DFT results

optB88-vdW//rev-vdW-DF2 gives the elementary step Ni(CH2CHCH2)2* + H* → Ni(CH2CHCH2)* + CH3CHCH2* on Al/Ni-terminated NiAl(110) (remark: this method puts whole depositions too far uphill) a reaction energy (each species adsorbed separately) of -0.67 eV. optB88-vdW//rev-vdW-DF2 gives MoO2Br2* → MoO2Br* + Br* on Mo(110) already carrying 10.7 × 10¹⁴ O adatoms/cm² (1.12 nm² cell) (remark: this method puts whole depositions too far uphill; the layer rearranges into a higher form than its reference, and a lower one may exist; it may split as it lands; the layer has a lower arrangement that the search missed) a reaction energy (each species adsorbed separately) of -0.59 eV.